First-principles data

Q: What does r2SCAN+rVV10 give for Hg₂Te₂Cl (P-1)?
A: The average Hg Bader charge is 0.29 e, the average Te Bader charge is 0.03 e and the average Cl Bader charge is -0.63 e.

Q: What does r2SCAN+U give for LaMo₂O₆ (P2₁)?
A: The average La Bader charge is 2.29 e, the average Mo Bader charge is 2.50 e and the average O Bader charge is -1.21 e.